Computed values

Formula & Case & Method & Remark & Trap charge state in equilibrium with E$_F$ at E$_v$ of 4H-SiC [e] & Equilibrium charge state at E$_F$ = E$_C$ in 4H-SiC [e] \\
\hline
near-interface C_Si defect in SiO$_2$/4H-SiC(11-20) & 0.9 Å on the 4H-SiC side of interface 1 & TASK & one site in one model; shallow levels aren't counted & 0.00 & -1 \\